Computed values

Task: estimate the r²SCAN+rVV10 result for Sr₄Se₃S (R3̄m).
Answer: r2SCAN-BTE κ_l ∥ a at 300 K 9.08 W m⁻¹ K⁻¹, lattice thermal conductivity along the b axis at 300 K (BTE, r2SCAN) 9.08 W m⁻¹ K⁻¹, c-axis phonon thermal conductivity κ_ph at T = 300 K (Boltzmann transport equation, r²SCAN meta-GGA) 8.32 W m⁻¹ K⁻¹, mean free path above which phonons carry half of the heat at 300 K (Boltzmann transport, r²SCAN) 33.0 nm, isotopically pure average lattice thermal conductivity at 300 K (r2SCAN, BTE) 9.08 W m⁻¹ K⁻¹ and 4ph scattering rate Γ_4ph normalised by the total rate for heat-carrying modes at 300 K (BTE with r2SCAN force constants) 12.0 %

Task: estimate the HSE06 hybrid DFT result for LiZn₂AlSe₄ (I4̄2m).
Answer: magnetic moment per atom 0.00 μ_B/atom

Q: What does r2SCAN meta-GGA give for VMo₅B₄ (201) (P4/m)?
A: The surface energy is 2.93 J m⁻².

Q: What does r²SCAN+rVV10 give for Mg₂CdTe₃ (Cc) (temperature: 300, grain: 20)?
A: The lattice contribution to the thermal conductivity at 300 K, maximized over direction (Boltzmann equation, r2SCAN functional) is 4.78 W m⁻¹ K⁻¹, the isotopically pure average lattice thermal conductivity at 300 K (r2SCAN, BTE) is 4.61 W m⁻¹ K⁻¹, the 4ph scattering rate Γ_4ph normalised by the total rate for heat-carrying modes at 300 K (BTE with r2SCAN force constants) is 17.8 %, the mean free path above which phonons carry half of the heat at 300 K (Boltzmann transport, r²SCAN) is 162.7 nm, the r2SCAN-BTE κ_l ∥ a at 300 K is 4.63 W m⁻¹ K⁻¹ and the lattice thermal conductivity along the b axis at 300 K (BTE, r2SCAN) is 4.29 W m⁻¹ K⁻¹.